Calculated properties

indium monotelluride (space group R3m, no. 160) was studied in r²SCAN with spin-orbit coupling, where its single-axis share of the spin texture at the conduction band minimum in r²SCAN equals 100 %, its CB-edge spin splitting Δc from r2SCAN equals 26 meV, its fraction of the valence-band-edge spin texture along a single axis (r2SCAN) equals 50 %, its r2SCAN spin splitting at the valence band maximum equals 3 meV and its Rashba parameter at the conduction band minimum (r2SCAN) equals 0.68 eV Å.
Ga4GeSiTe2 (space group I-4, no. 82) was studied in r²SCAN with spin-orbit coupling, where its single-axis share of the spin texture at the conduction band minimum in r²SCAN equals 90 %, its overall single-axis fraction of the CBM spin texture (r2SCAN) equals 49 % and its valley splitting energy at the top of the valence band with the r2SCAN meta-GGA equals 0.000 meV.
Within r²SCAN with spin-orbit coupling, PbHf2O5 (space group Amm2, no. 38) is found to have a single-axis share of the spin texture at the conduction band minimum in r²SCAN of 97 %, a CB-edge spin splitting Δc from r2SCAN of 26 meV, a fraction of the valence-band-edge spin texture along a single axis (r2SCAN) of 96 %, a r2SCAN spin splitting at the valence band maximum of 22 meV and a Rashba parameter at the conduction band minimum (r2SCAN) of 0.55 eV Å.